First-principles data

[unimolecular rate theory on r2SCAN-D4//PBE0-D3(BJ)] gaseous PF3, 10 Pa in N₂ carrier gas at 100 Pa (remark: the same calculation in ωB97M-V missed its lab check on main-group rates): log10 of an upper bound on the summed rates of all one-step unimolecular decomposition channels in s⁻¹ at 100 °C = -60.8, log10 of an upper bound on the summed rates of all one-step unimolecular decomposition channels in s⁻¹ at 200 °C = -45.2, log10 of an upper bound on the summed rates of all one-step unimolecular decomposition channels in s⁻¹ at 300 °C = -35.1, log10 of an upper bound on the summed rates of all one-step unimolecular decomposition channels in s⁻¹ at 400 °C = -28.0
[PBEsol (partly with r2SCAN force constants) + T-matrix and Boltzmann transport] zinc-blende GaAs in F-43m, interstitial Fe, charge +1, 3 unpaired electrons, no free-carrier scattering, 1e20 defects/cm³ (remark: the same calculation in r2SCAN missed its lab check on dopants that give free carriers; the defect's scattering is probably a little low; leaves out scattering by the defect's spin or reorientation; rough, as an atom is too loosely held to be harmonic; sensitive to a small gap between the defect's levels): κ_L at 200 K = 23.3 W/(m·K), κ_L at 400 K = 14.1 W/(m·K), κ_L at 600 K = 10.1 W/(m·K)
[ωB97M-V//ωB97X-D3(BJ)] gaseous MoF4(NH2)⁻, triplet, anion of: amidotetrafluoromolybdenum (remark: the singlet is spin-contaminated, so the true gap is probably about twice this): E_el(S = 0) − E_el(S = 1) = 0.31 eV
[rev-vdW-DF2//r2SCAN+rVV10] Cu₂O(100) with 5.6×10¹⁴ cm⁻² bridging OH (copper native oxide model), reaction Hf(NMe2)4 → Hf(NMe2)3* + NMe2* (Hf(NMe2)4 = tetrakis(dimethylamido)hafnium) at a full inhibitor layer of 3-hexyne (bound by hexyne + H* → C6H11*; 2.8 per nm²), 1.43 nm² surface unit cell (remark: not checked against measurements; a product has no bond to the surface, and might desorb; a surface atom is drawn up, over an unknown barrier): reaction energy from the separated reactants to the adsorbed products = 0.79 eV
[DFT (r2SCAN)] non-crystalline In–Ga–Zn oxide with [In]:[Ga]:[Zn] = 5:1:6, Zn atom (bonded to 3 O; to 4 O without the defect; 1.83 Å from the defect) at an O vacancy (charge 0; the missing O was bonded to 1 In and 3 Zn; nearest metals In at 1.5 Å, Zn at 1.8 Å, Zn at 1.9 Å, Zn at 2.6 Å and Zn at 3.0 Å) (remark: such values missed their lab check; a learned potential made the glass): C_Q(⁶⁷Zn) = 17.8 MHz, asymmetry parameter η of the electric field gradient tensor = 0.75
[hybrid DFT (HSE06)] B on Se's site in free-standing monolayer 1T-PtSe2 (remark: depends on the cell's size; a hybrid suits the metal reservoir poorly; a lower bound, as the guest's own compounds aren't counted; not checked against measurements): neutral defect formation energy under Pt-rich conditions, with μ_B referenced to α-B = 1.70 eV, neutral defect formation energy under Se-rich conditions, with μ_B referenced to α-B = 2.48 eV
[optB88-vdW//r2SCAN+rVV10] amorphous HfO₂ film surface with an areal OH density of 6.7/nm², reaction C4H12NOSi* + H2 → C4H13NOSi + H* at a full inhibitor layer of bis(dimethylamino)dimethylsilane (bound by SiMe2(NMe2)2 + H* → SiC4H12N* + C2H7N; 1.7 per nm²), 1.19 nm² surface unit cell (remark: r2SCAN+rVV10 missed its lab check on layers' densities and losses; one patch of a glass that a learned potential made): barrier height measured from the adsorbed state = 1.47 eV, saddle-point energy relative to the isolated reactants = 1.38 eV, reaction energy from the separated reactants to the adsorbed products = 0.93 eV, ΔE_r for non-interacting reactants going to non-interacting products = 2.64 eV, reaction energy for desorption of the gaseous product = 1.72 eV
[ωB97M-V//ωB97X-D3(BJ)] dissociative electron attachment to gas-phase TiCl(NH₂) producing TiCl⁻ and NH₂ (remark: not checked against measurements): thermochemical reaction threshold ΔE(0 K) = 2.86 eV
[r2SCAN ΔSCF] low-density a-InGaZnO₄ model with ρ = 4.75 g·cm⁻³, O atom (of a hydroxyl; neighbours Ga at 1.98 Å (which has 4 O), In at 2.32 Å (5 O); H at 0.962 Å; 0.96 Å from the defect) at interstitial H (charge -1; as a hydroxyl; nearest metals Ga at 2.6 Å, In at 2.9 Å, In at 3.0 Å, Ga at 3.8 Å and Zn at 3.8 Å) (remark: a learned potential made the glass; metals trap two of the electrons, and in HSE06 such forms are almost never as stable as charge +1; without the cell's charged background, about 0.2 eV higher per unit of positive charge): O 1s core-level binding energy shift relative to the O average in the defect-free film = 0.48 eV
[ωB97X-D3(BJ)] product complex of the gas-phase protolysis CoCp2 + HCOOH → Co(HCOO)Cp + CpH, total electron spin 1/2: d(Co–C) for the bond broken by the reaction = 2.10 Å, MBO(Co–C) for the bond broken during the reaction = 1.08, d(H–O) for the bond broken by the reaction = 4.25 Å, MBO(H–O) for the bond broken during the reaction = 0.00, Co–O distance (bond formed in the reaction) = 1.93 Å, Mayer bond index of the Co-O bond that the reaction creates = 0.77
[scalar-relativistic MP2] Ar + Se system (two neutral atoms in free space), state: lowest found, energy reference: free atoms (remark: not checked against measurements): interaction potential at an internuclear distance of 2.6 Å = 0.554 eV, interaction potential at an internuclear distance of 2.8 Å = 0.259 eV, interaction potential at an internuclear distance of 3 Å = 0.108 eV, interaction potential at an internuclear distance of 3.25 Å = 0.023 eV
[r2SCAN+rVV10] 2H-MoS₂ in P6₃/mmc, No. 194, N substituting for S: unpaired electron number in the q = 0 state = 1, unpaired electron number in the q = -1 state = 0.0, m_loc(N), q = 0, PAW-sphere projection = 0.15 μB